First-principles data

CeTh<sub>3</sub>O<sub>8</sub> (R-3m), (0001) facet
functional: DFT-r2SCAN
E<sub>surf</sub>: 0.93 J m⁻²